DFT results

GaAuMg in P6̄2m, (112̄1) face
functional: r2SCAN+rVV10
surface energy γ: 1.05 J/m²

Nb₃TiHf₂O₉N₃ in P2₁, (311) face
functional: r²SCAN
surface energy γ: 1.35 J/m²

Be₂ClF₇ in Ama2, (211) face
functional: r2SCAN+rVV10
surface energy γ: 0.44 J/m²

InCl in Fm3̄m, (110) face
functional: r2SCAN+rVV10
surface energy γ: 0.16 J/m²

chalcopyrite BeSiAs₂ in I4̄2d, (110) face
functional: r²SCAN
surface energy γ: 1.00 J/m²

Al₃BS₆ in P6₃, (0001) face
functional: r²SCAN
surface energy γ: 0.31 J/m²

AgGeAsSe3 in Cc, (010) surface
functional: r²SCAN
surface energy γ: 0.23 J/m²

β-BiI, (203̄) face
functional: r2SCAN+rVV10
surface energy γ: 0.15 J/m²

rutile-type RuO₂, (210) face
functional: r²SCAN
surface energy γ: 1.60 J/m²

Cu3AlGeS5 in P1, (011) surface
functional: r²SCAN
remark: may be polar
surface energy γ: 0.53 J/m²

Zn₂NiTi in F4̄3m, (110) face, spin polarization neglected
functional: r²SCAN
surface energy γ: 1.79 J/m²

Sn2SeS in Pmn21, (021) surface
functional: r²SCAN
surface energy γ: 0.23 J/m²

Cr₂MgO₄ in Fd3̄m, (100) face
functional: r2SCAN+U
remark: may be polar
surface energy γ: 2.05 J/m²

MgZr2N3 in I4/mmm, (110) surface
functional: r²SCAN
surface energy γ: 1.43 J/m²

ZrSi₂ in P4₂/nmc, (111) face
functional: r²SCAN
surface energy γ: 1.69 J/m²

NF₃ in P2₁3, (201) face
functional: r2SCAN+rVV10
surface energy γ: 0.06 J/m²

BeMgS₂ in I4̄2d, (101) face
functional: r²SCAN
surface energy γ: 0.78 J/m²

Ba₂GeO₄ in P2₁/c, (101) face
functional: r²SCAN
surface energy γ: 0.76 J/m²

V₃ScO₉ in C2/c, (111) face
functional: r2SCAN+rVV10
remark: perhaps lowered by a distortion
surface energy γ: 0.67 J/m²

Cu2In3Sn in Fmm2, (010) surface
functional: PBEsol
surface energy γ: 0.68 J/m²

LuBi in P-6m2, (21-31) surface
functional: r²SCAN
remark: perhaps lowered by a distortion
surface energy γ: 0.74 J/m²

CdMg₂Cu₂Te₄ in P3̄m1, (101̄3) face
functional: r2SCAN+rVV10
surface energy γ: 0.43 J/m²

SnGe2O6 in P321, (10-10) surface
functional: r²SCAN
surface energy γ: 1.49 J/m²

Nb₂ZrC₃ in I4/mmm, (001) face
functional: r²SCAN
surface energy γ: 1.63 J/m²